First-principles data

According to rev-vdW-DF2, solid Fe(C7H7O)2 (C7H7O has SMILES CC([O-])=C1C=CC=C1) (molecular crystal, space group P21/c, 4 formula units per primitive cell) (remark: this method missed its lab check on differences between like compounds; this functional's sublimation energies depend on the pseudopotentials) has a static sublimation energy (no vibrations) of 132.1 kJ/mol, a sublimation enthalpy at 298 K of 125.6 kJ/mol, an energy to separate the crystal into unrelaxed molecules of 148.9 kJ/mol and an energy change of a free molecule on relaxing from its shape in the crystal of -16.8 kJ/mol. At the r2SCAN+rVV10//rev-vdW-DF2 level, solid Ti(C8H13O3)2(OiPr)2 (C8H13O3 has SMILES CC([O-])=CC(=O)OC(C)(C)C) (molecular crystal, space group C2/c, 2 formula units per primitive cell, hypothetical packing copied from the Zr analogue, an ordered model of a disordered crystal) (remark: the same calculation in rev-vdW-DF2 missed its lab check on differences between like compounds) shows a static sublimation energy (no vibrations) of 131.0 kJ/mol and a sublimation enthalpy at 298 K (estimated as the static energy minus 2RT) of 126.1 kJ/mol. According to r2SCAN+rVV10//rev-vdW-DF2, solid Pd(C10H5F7NO)2 (C10H5F7NO has SMILES [O-]C(=Cc1ccccn1)C(F)(F)C(F)(F)C(F)(F)F) (molecular crystal, space group P21/c, 2 formula units per primitive cell) (remark: the same calculation in rev-vdW-DF2 missed its lab check on differences between like compounds) has a static sublimation energy (no vibrations) of 185.7 kJ/mol and a sublimation enthalpy at 298 K (estimated as the static energy minus 2RT) of 180.7 kJ/mol. According to PBE0-D4//rev-vdW-DF2, the sublimation Ga2(NEt2)2H4(s) → Ga2(NEt2)2H4(g) (molecular crystal, space group P21/c, 2 formula units per primitive cell, hypothetical packing copied from the Al analogue) (remark: the same calculation in rev-vdW-DF2 missed its lab check on differences between like compounds) has a static sublimation energy (no vibrations) of 89.9 kJ/mol, a sublimation enthalpy at 298 K (estimated as the static energy minus 2RT) of 84.9 kJ/mol and a D4 dispersion part of the static sublimation energy of 92.7 kJ/mol. At the r2SCAN+rVV10//rev-vdW-DF2 level, solid Zn(C12H27N2Si)(Et) (C12H27N2Si has SMILES CC(C)(C)[N-][Si](C)(C)CN1CCCCC1) (molecular crystal, space group P-1, 2 formula units per primitive cell) (remark: the same calculation in rev-vdW-DF2 missed its lab check on differences between like compounds) shows a static sublimation energy (no vibrations) of 123.1 kJ/mol and a sublimation enthalpy at 298 K (estimated as the static energy minus 2RT) of 118.2 kJ/mol. At the PBE0-D4//rev-vdW-DF2 level, solid C2H6Cl3NOSi (SMILES CN(C)O[Si](Cl)(Cl)Cl) (molecular crystal, space group P21/c, 8 formula units per primitive cell) (remark: the same calculation in rev-vdW-DF2 missed its lab check on differences between like compounds) shows a static sublimation energy (no vibrations) of 62.5 kJ/mol, a sublimation enthalpy at 298 K (estimated as the static energy minus 2RT) of 57.5 kJ/mol and a D4 dispersion part of the static sublimation energy of 66.3 kJ/mol. At the rev-vdW-DF2 level, the sublimation In2(CH2SiMe3)4(OSiMe3)2(s) → In2(CH2SiMe3)4(OSiMe3)2(g) (CH2SiMe3 has SMILES C[Si](C)(C)[CH2-]) (molecular crystal, space group P-1, 2 formula units per primitive cell) (remark: this method missed its lab check on differences between like compounds; this functional's sublimation energies depend on the pseudopotentials) shows a static sublimation energy (no vibrations) of 160.8 kJ/mol, a sublimation enthalpy at 298 K (estimated as the static energy minus 2RT) of 155.9 kJ/mol, an energy to separate the crystal into unrelaxed molecules of 166.8 kJ/mol and an energy change of a free molecule on relaxing from its shape in the crystal of -6.0 kJ/mol. According to r2SCAN-D4//rev-vdW-DF2, solid C7H12Cl3N3Si (SMILES Cl[Si-]1(Cl)(Cl)N2CCC[N+]3=C2N1CCC3) (molecular crystal, space group P21/c, 4 formula units per primitive cell) (remark: the same calculation in rev-vdW-DF2 missed its lab check on differences between like compounds) has a static sublimation energy (no vibrations) of 124.4 kJ/mol, a sublimation enthalpy at 298 K (estimated as the static energy minus 2RT) of 119.5 kJ/mol and a D4 dispersion part of the static sublimation energy of 59.3 kJ/mol. At the r2SCAN+rVV10//rev-vdW-DF2 level, the sublimation Zn2(C10H14NO)2(Et)2(s) → Zn2(C10H14NO)2(Et)2(g) (C10H14NO has SMILES Cc1cccc(CC(C)(C)[O-])n1) (molecular crystal, space group P1, 1 formula unit per primitive cell) (remark: the same calculation in rev-vdW-DF2 missed its lab check on differences between like compounds) shows a static sublimation energy (no vibrations) of 175.6 kJ/mol and a sublimation enthalpy at 298 K (estimated as the static energy minus 2RT) of 170.6 kJ/mol. According to r2SCAN+rVV10//rev-vdW-DF2, Mo(C₅H₅)(CO)₃H in the solid state (molecular crystal, space group P21/c, 4 formula units per primitive cell) (remark: the same calculation in rev-vdW-DF2 missed its lab check on differences between like compounds) has a static sublimation energy (no vibrations) of 91.4 kJ/mol and a sublimation enthalpy at 298 K of 86.1 kJ/mol. At the rev-vdW-DF2 level, solid Ta(dmamp)2(NtBu)Cl (molecular crystal, space group P21/c, 4 formula units per primitive cell) (remark: this method missed its lab check on differences between like compounds; this functional's sublimation energies depend on the pseudopotentials) shows a static sublimation energy (no vibrations) of 124.9 kJ/mol, a sublimation enthalpy at 298 K (estimated as the static energy minus 2RT) of 119.9 kJ/mol, an energy to separate the crystal into unrelaxed molecules of 130.9 kJ/mol and an energy change of a free molecule on relaxing from its shape in the crystal of -6.0 kJ/mol. At the rev-vdW-DF2 level, solid In(iPr-amd)2Cl (molecular crystal, space group C2/c, 2 formula units per primitive cell) (remark: this method missed its lab check on differences between like compounds; this functional's sublimation energies depend on the pseudopotentials) shows a static sublimation energy (no vibrations) of 145.1 kJ/mol, a sublimation enthalpy at 298 K of 141.6 kJ/mol, an energy to separate the crystal into unrelaxed molecules of 154.0 kJ/mol and an energy change of a free molecule on relaxing from its shape in the crystal of -9.0 kJ/mol. At the rev-vdW-DF2 level, solid Ba(diglyme)(C2H12B2N)2 (C2H12B2N has SMILES [BH3-][N+]([BH3-])(C)C) (molecular crystal, space group Pnma, 4 formula units per primitive cell, hypothetical packing copied from the Ca analogue) (remark: this method missed its lab check on differences between like compounds; this functional's sublimation energies depend on the pseudopotentials) shows a static sublimation energy (no vibrations) of 151.7 kJ/mol, a sublimation enthalpy at 298 K (estimated as the static energy minus 2RT) of 146.8 kJ/mol, an energy to separate the crystal into unrelaxed molecules of 163.3 kJ/mol and an energy change of a free molecule on relaxing from its shape in the crystal of -11.6 kJ/mol. According to r2SCAN-D4//rev-vdW-DF2, solid Sn(C8H21N2Si2)2 (C8H21N2Si2 has SMILES CC(=N[Si](C)(C)C)[N-][Si](C)(C)C) (molecular crystal, space group Pbcn, 4 formula units per primitive cell) (remark: the same calculation in rev-vdW-DF2 missed its lab check on differences between like compounds) has a static sublimation energy (no vibrations) of 122.2 kJ/mol, a sublimation enthalpy at 298 K (estimated as the static energy minus 2RT) of 117.2 kJ/mol and a D4 dispersion part of the static sublimation energy of 92.4 kJ/mol. At the r2SCAN-D4//rev-vdW-DF2 level, solid Mo(C11H14)(CO)3 (C11H14 has SMILES CC1Cc2ccccc2C1C) (molecular crystal, space group P212121, 4 formula units per primitive cell, hypothetical packing copied from the Cr analogue) (remark: the same calculation in rev-vdW-DF2 missed its lab check on differences between like compounds) shows a static sublimation energy (no vibrations) of 112.1 kJ/mol, a sublimation enthalpy at 298 K (estimated as the static energy minus 2RT) of 107.1 kJ/mol and a D4 dispersion part of the static sublimation energy of 58.8 kJ/mol. According to rev-vdW-DF2, solid In2(tmeda)(Me)6 (molecular crystal, space group P21/c, 2 formula units per primitive cell, hypothetical packing copied from the Ga analogue) (remark: this method missed its lab check on differences between like compounds; the real compound may be bridged, and far less volatile; this functional's sublimation energies depend on the pseudopotentials) has a static sublimation energy (no vibrations) of 122.0 kJ/mol, a sublimation enthalpy at 298 K of 115.3 kJ/mol, an energy to separate the crystal into unrelaxed molecules of 143.6 kJ/mol and an energy change of a free molecule on relaxing from its shape in the crystal of -21.6 kJ/mol. At the r2SCAN-D4//rev-vdW-DF2 level, the sublimation Ga2(tBu-dad)2H2(s) → Ga2(tBu-dad)2H2(g) (molecular crystal, space group P21/c, 2 formula units per primitive cell, an ordered model of a disordered crystal) (remark: the same calculation in rev-vdW-DF2 missed its lab check on differences between like compounds) shows a static sublimation energy (no vibrations) of 120.6 kJ/mol, a sublimation enthalpy at 298 K (estimated as the static energy minus 2RT) of 115.6 kJ/mol and a D4 dispersion part of the static sublimation energy of 89.3 kJ/mol. At the r2SCAN-D4//rev-vdW-DF2 level, solid Hf(C4H9Se)2(C5H5)2 (C4H9Se has SMILES CC(C)(C)[Se-]) (molecular crystal, space group P41212, 4 formula units per primitive cell, hypothetical packing copied from the Zr analogue) (remark: the same calculation in rev-vdW-DF2 missed its lab check on differences between like compounds) shows a static sublimation energy (no vibrations) of 121.5 kJ/mol, a sublimation enthalpy at 298 K of 115.9 kJ/mol and a D4 dispersion part of the static sublimation energy of 76.1 kJ/mol. According to PBE0-D4//rev-vdW-DF2, the sublimation Ti2(C6H18N4Si)2(NMe2)4(s) → Ti2(C6H18N4Si)2(NMe2)4(g) (C6H18N4Si has SMILES CN(C)[Si]([N-2])(N(C)C)N(C)C) (molecular crystal, space group P-1, 1 formula unit per primitive cell) (remark: the same calculation in rev-vdW-DF2 missed its lab check on differences between like compounds) has a static sublimation energy (no vibrations) of 127.5 kJ/mol, a sublimation enthalpy at 298 K of 124.7 kJ/mol and a D4 dispersion part of the static sublimation energy of 171.7 kJ/mol. According to PBE0-D4//rev-vdW-DF2, solid Ti(C14H19)Cl3 (C14H19 has SMILES CC1=C(C)C(C)c2c1c(C)[c-](C)c2C) (molecular crystal, space group P212121, 4 formula units per primitive cell) (remark: the same calculation in rev-vdW-DF2 missed its lab check on differences between like compounds) has a static sublimation energy (no vibrations) of 106.9 kJ/mol, a sublimation enthalpy at 298 K (estimated as the static energy minus 2RT) of 102.0 kJ/mol and a D4 dispersion part of the static sublimation energy of 111.3 kJ/mol. According to PBE0-D4//rev-vdW-DF2, solid Ir(C5Me5)(allyl)(C2F5) (C2F5 has SMILES F[C-](F)C(F)(F)F) (molecular crystal, space group P-1, 4 formula units per primitive cell) (remark: the same calculation in rev-vdW-DF2 missed its lab check on differences between like compounds) has a static sublimation energy (no vibrations) of 102.4 kJ/mol, a sublimation enthalpy at 298 K (estimated as the static energy minus 2RT) of 97.4 kJ/mol and a D4 dispersion part of the static sublimation energy of 101.2 kJ/mol. At the r2SCAN-D4//rev-vdW-DF2 level, solid Ru(C10H18N2P)2(nbd) (C10H18N2P has SMILES CC(C)(C)c1n[n-]c(C(C)(C)C)p1) (molecular crystal, space group P-1, 2 formula units per primitive cell, an ordered model of a disordered crystal) (remark: the same calculation in rev-vdW-DF2 missed its lab check on differences between like compounds) shows a static sublimation energy (no vibrations) of 133.9 kJ/mol, a sublimation enthalpy at 298 K (estimated as the static energy minus 2RT) of 128.9 kJ/mol and a D4 dispersion part of the static sublimation energy of 104.3 kJ/mol. According to r2SCAN+rVV10//rev-vdW-DF2, solid Y(C8H17N2)3 (C8H17N2 has SMILES CC[N-]C(C)=NC(C)(C)C) (molecular crystal, space group P21/c, 4 formula units per primitive cell, hypothetical packing copied from the Gd analogue) (remark: the same calculation in rev-vdW-DF2 missed its lab check on differences between like compounds) has a static sublimation energy (no vibrations) of 160.9 kJ/mol and a sublimation enthalpy at 298 K (estimated as the static energy minus 2RT) of 155.9 kJ/mol. At the rev-vdW-DF2 level, Mg(C₆H₁₃N)(C₅H₅)₂(s) (C₆H₁₃N = NC₁CCCCC₁ in SMILES notation) (molecular crystal, space group P21/c, 8 formula units per primitive cell) (remark: this method missed its lab check on differences between like compounds; the molecule's bonding changes as it leaves the crystal; this functional's sublimation energies depend on the pseudopotentials) shows a static sublimation energy (no vibrations) of 138.9 kJ/mol, a sublimation enthalpy at 298 K (estimated as the static energy minus 2RT) of 133.9 kJ/mol, an energy to separate the crystal into unrelaxed molecules of 149.3 kJ/mol and an energy change of a free molecule on relaxing from its shape in the crystal of -10.5 kJ/mol.